orthorhombic CuVSSe (#25), ε_biax = +1% in the (001) plane by DFT (LDA) -> net magnetization 0.5 μ_B/atom
rhombohedral MgFeO3 (#148), ε_biax = +4.5% in the (0001) plane by DFT-PBE -> net magnetization 0.4 μ_B/atom
hexagonal perovskite rubidium nickel chloride by PBEsol+U -> net magnetization 0.4 μ_B/atom
ScBiFe2O6 (R3), +4.5% biaxial strain in the (0001) plane by DFT-PBE (remark: doubtful: the run may have ended in a false, metastable or unconverged electronic or spin state) -> net magnetization 1.0 μ_B/atom
orthorhombic TiFe3Ge8 (#21) by DFT-PBEsol -> net magnetization 0.2 μ_B/atom
YMn3Nb3Ge6 (P6mm), -1.6% biaxial strain in the (0001) plane by DFT-r2SCAN -> net magnetization 0.5 μ_B/atom
Fe2PtPd (Pmm2), spins alternating (010) planes by DFT-PBEsol -> net magnetization 0.1 μ_B/atom
rhombohedral VAlO3 (#161), ferromagnetic configuration by DFT-PBEsol -> net magnetization 0.4 μ_B/atom
cubic Cu2NiAl (#216), constrained to the Cu2NiSn lattice by DFT-PBEsol -> net magnetization 0.0 μ_B/atom
hexagonal Co4GeTi (#187) by optB86b-vdW -> net magnetization 0.0 μ_B/atom
CaMn2As2 (P-3m1), -1% biaxial strain in the (0001) plane by rSCAN -> net magnetization 0.0 μ_B/atom
wolframite nickel tungstate, ε_biax = -1.5% in the (001) plane by PW91 -> net magnetization 0.3 μ_B/atom